Computed values

Calculations on anatase TiO2 with 1 Dy for Ti and 1 interstitial H in 8 formula units (lowest arrangement found, stress-free, space group P1, the ideal anatase cell's axes a ≤ b) with PBEsol on r2SCAN+rVV10 geometries (remark: not checked against measurements) yield an average Born effective charge of O along the a axis of -2.88 e, a mean oxygen dynamical effective charge along the b axis of -3.05 e, a mean Z*cc(O) of -2.67 e, an average Born effective charge of H along the a axis of 0.34 e, a mean hydrogen dynamical effective charge along the b axis of 0.80 e and a mean Z*cc(H) of 0.38 e.

Calculations on a (110) superlattice of perovskite SrTiO3 and LaAlO3 (2 and 2 cation planes in turn, stress-free, space group P2/m, pseudocubic axes a ≤ b) with PBEsol on r2SCAN+rVV10 geometries (remark: not checked against measurements) yield an average Born effective charge of O along the a axis of -2.77 e, a mean oxygen dynamical effective charge along the b axis of -2.78 e and a mean Z*cc(O) of -2.82 e.

With PBEsol on r2SCAN+rVV10 geometries, we obtain for rutile TiO2 with 2 Y for Ti and 1 O vacancy in 8 formula units (lowest arrangement found, (101) film clamped to the lattice of RuO2, space group P1, the ideal rutile cell's axes) (remark: not checked against measurements; the rutile cell is partly reconstructed) an average Born effective charge of O along the a axis of -2.64 e, a mean oxygen dynamical effective charge along the b axis of -2.63 e and a mean Z*cc(O) of -2.89 e.

With PBEsol on r2SCAN+rVV10 geometries, we obtain for perovskite-phase SrTiO3 ((110) film coherently strained to SrMoO3, space group P1, pseudocubic axes with a ≤ b) (remark: not checked against measurements; its symmetry isn't settled) an average Born effective charge of O along the a axis of -3.15 e, a mean oxygen dynamical effective charge along the b axis of -3.13 e and a mean Z*cc(O) of -3.01 e.

Calculations on perovskite BaZrO3 ((001) film at +1% biaxial strain, space group Fmmm, pseudocubic axes a ≤ b) with PBEsol on r2SCAN+rVV10 geometries (remark: not checked against measurements; its symmetry isn't settled) yield an average Born effective charge of O along the a axis of -2.94 e, a mean oxygen dynamical effective charge along the b axis of -2.92 e and a mean Z*cc(O) of -2.98 e.

With PBEsol on r2SCAN+rVV10 geometries, we obtain for perovskite-phase KTaO3 ((001) thin film at a biaxial misfit strain of +1%, Amm2 symmetry, a ≤ b in pseudocubic notation) (remark: not checked against measurements) an average Born effective charge of O along the a axis of -3.17 e, a mean oxygen dynamical effective charge along the b axis of -3.17 e and a mean Z*cc(O) of -3.29 e.

With PBEsol on r2SCAN+rVV10 geometries, we obtain for rutile TiO2 with 2 Er for Ti and 1 O vacancy in 12 formula units (lowest arrangement found, stress-free, space group Pm, the ideal rutile cell's axes a ≤ b) (remark: not checked against measurements; the rutile cell can't hold a distortion that may lower it; its symmetry isn't settled) an average Born effective charge of O along the a axis of -2.71 e, a mean oxygen dynamical effective charge along the b axis of -2.71 e and a mean Z*cc(O) of -3.14 e.

Calculations on a rutile TiO2/SiO2 (001) superlattice (1 and 1 cation planes in turn, stress-free, space group Cmmm, the ideal rutile cell's axes a ≤ b) with PBEsol on r2SCAN+rVV10 geometries (remark: not checked against measurements) yield an average Born effective charge of O along the a axis of -2.40 e, a mean oxygen dynamical effective charge along the b axis of -2.40 e and a mean Z*cc(O) of -2.94 e.

Calculations on rutile-structured TiO2 with Ti-site Ge substitution (1 in 8 f.u.) ((110)-oriented film, in-plane lattice fixed to that of IrO2, space group Cm (No. 8), axes as in undistorted rutile, chosen so that a ≤ b) with PBEsol on r2SCAN+rVV10 geometries (remark: not checked against measurements; for one orientation of the dopants) yield an average Born effective charge of O along the a axis of -3.03 e, a mean oxygen dynamical effective charge along the b axis of -3.03 e and a mean Z*cc(O) of -3.18 e.

Calculations on TiO2 in the rutile structure with Ba on 1 of the Ti sites and H on 2 of the interstitial sites in 8 formula units (lowest-energy config. found, stress = 0, SG Cm, ideal rutile axes, a ≤ b) with PBEsol on r2SCAN+rVV10 geometries (remark: not checked against measurements; the rutile cell is partly reconstructed) yield an average Born effective charge of O along the a axis of -2.49 e, a mean oxygen dynamical effective charge along the b axis of -2.65 e, a mean Z*cc(O) of -2.84 e, an average Born effective charge of H along the a axis of 0.54 e, a mean hydrogen dynamical effective charge along the b axis of 0.42 e and a mean Z*cc(H) of 0.31 e.

Calculations on Ruddlesden-Popper Ca4Zr3O10 (stress-free, space group P21/c, the ideal Ruddlesden-Popper cell's axes a ≤ b) with PBEsol on r2SCAN+rVV10 geometries (remark: not checked against measurements; the Ruddlesden-Popper cell can't hold tilts that may lower it) yield an average Born effective charge of O along the a axis of -2.68 e, a mean oxygen dynamical effective charge along the b axis of -2.68 e and a mean Z*cc(O) of -2.59 e.

With PBEsol on r2SCAN+rVV10 geometries, we obtain for gallium- and antimony-doped TiO2 anatase (4 Ga and 4 Sb in place of titanium in 8 formula units) (most stable of the configurations tested, unstressed P2/c structure, axes as in ideal anatase with a ≤ b) (remark: not checked against measurements) an average Born effective charge of O along the a axis of -2.04 e, a mean oxygen dynamical effective charge along the b axis of -2.04 e and a mean Z*cc(O) of -2.01 e.